| Formula | Symmetry | Theory | Result |
|---|---|---|---|
| La4N2S3 | C2/m | r²SCAN+rVV10 | sulfur 3p occupation number per atom 4.7; centroid of the occupied S 3p PDOS (E_VBM = 0) -2.04 eV |
| Ni3RhGa4 | I4/mmm | r²SCAN | gallium 4p occupation number per atom 2.3; Ga 4p-band center vs. EF (occupied states) -4.79 eV |
| Mg2Cu3Al | P63/mmc | r²SCAN | copper 3d occupation number per atom 9.8; Cu 3d-band center vs. EF (occupied states) -3.41 eV; aluminum 3p occupation number per atom 3.3; Al 3p-band center vs. EF (occupied states) -3.25 eV |
| Y3Mg3IrCuAu | P-6 | r²SCAN | gold 5d occupation number per atom 9.6; Au 5d-band center vs. EF (occupied states) -5.14 eV |
| BaCoAl6 | P4/mmm | r²SCAN | barium 5p occupation number per atom 5.9; Ba 5p-band center vs. EF (occupied states) -13.11 eV; cobalt 3d occupation number per atom 8.1; Co 3d-band center vs. EF (occupied states) -1.21 eV; aluminum 3p occupation number per atom 2.3; Al 3p-band center vs. EF (occupied states) -2.88 eV |
| Sc3IrPd2Sn3 | P-62m | r²SCAN | tin 5s occupation number per atom 1.4; Sn 5s-band center vs. EF (occupied states) -8.02 eV; tin 5p occupation number per atom 3.0; Sn 5p-band center vs. EF (occupied states) -3.16 eV |
| MgAu6Zn5 | Cmmm | r²SCAN | gold 5d occupation number per atom 9.8; Au 5d-band center vs. EF (occupied states) -5.14 eV; zinc 3d occupation number per atom 10; Zn 3d-band center vs. EF (occupied states) -7.90 eV |
| Ra3SrBi2O9 | P-3m1 | r²SCAN | bismuth 6s occupation number per atom 1.0; centroid of the occupied Bi 6s PDOS (E_VBM = 0) -8.23 eV; bismuth 6p occupation number per atom 1.1; centroid of the occupied Bi 6p PDOS (E_VBM = 0) -3.42 eV; oxygen 2p occupation number per atom 5.2; centroid of the occupied O 2p PDOS (E_VBM = 0) -1.30 eV |
| CaIrGaSn | C2/m | r²SCAN | iridium 5d occupation number per atom 8.3; Ir 5d-band center vs. EF (occupied states) -2.65 eV; gallium 4s occupation number per atom 1.3; Ga 4s-band center vs. EF (occupied states) -6.55 eV; gallium 4p occupation number per atom 2.4; Ga 4p-band center vs. EF (occupied states) -3.00 eV |
| SrRh3Ga2 | P6/mmm | r²SCAN | rhodium 4d occupation number per atom 8.5; Rh 4d-band center vs. EF (occupied states) -2.06 eV; gallium 4s occupation number per atom 1.2; Ga 4s-band center vs. EF (occupied states) -6.83 eV; gallium 4p occupation number per atom 2.1; Ga 4p-band center vs. EF (occupied states) -3.11 eV |
| Sr2NiIrIn4 | Amm2 | r²SCAN | indium 5p occupation number per atom 2.3; In 5p-band center vs. EF (occupied states) -2.61 eV |
| CsScGeSe3 | P21/m | r²SCAN+rVV10 | cesium 5p occupation number per atom 6.0; centroid of the occupied Cs 5p PDOS (E_VBM = 0) -8.93 eV; scandium 3d occupation number per atom 1.6; germanium 4s occupation number per atom 1.7; centroid of the occupied Ge 4s PDOS (E_VBM = 0) -7.50 eV; germanium 4p occupation number per atom 2.2 |
| Cs2PbCoBr6 | C2/m | r²SCAN+U+rVV10 | cesium 5p occupation number per atom 6.0; centroid of the occupied Cs 5p PDOS (E_VBM = 0) -7.21 eV; lead 6s occupation number per atom 2.0; centroid of the occupied Pb 6s PDOS (E_VBM = 0) -6.30 eV; lead 6p occupation number per atom 1.5; cobalt 3d occupation number per atom 7.3 |
| K3Pd3P2 | R-3m | r²SCAN | potassium 3p occupation number per atom 6.0; K 3p-band center vs. EF (occupied states) -14.51 eV; palladium 4d occupation number per atom 9.3; Pd 4d-band center vs. EF (occupied states) -2.69 eV; phosphorus 3p occupation number per atom 4.0; P 3p-band center vs. EF (occupied states) -2.40 eV |
| Mg3Cu2Ga | Fd-3m | r²SCAN | copper 3d occupation number per atom 9.8; Cu 3d-band center vs. EF (occupied states) -3.59 eV; gallium 4s occupation number per atom 1.5; Ga 4s-band center vs. EF (occupied states) -6.95 eV; gallium 4p occupation number per atom 3.4; Ga 4p-band center vs. EF (occupied states) -3.43 eV |
| TiNiSi-type DyPdAl | - | r²SCAN | dysprosium 5d occupation number per atom 2.1; Dy 5d-band center vs. EF (occupied states) -2.57 eV; palladium 4d occupation number per atom 9.2; Pd 4d-band center vs. EF (occupied states) -3.95 eV; aluminum 3p occupation number per atom 2.3; Al 3p-band center vs. EF (occupied states) -2.77 eV |